First-principles data

Calculations on La$_{2}$IrAg (Pnma, #62) with r2SCAN yield a colour parameter L* of 75, an a* of 0.00, a CIELAB b* of -1 and a CIELAB chroma C* of 1.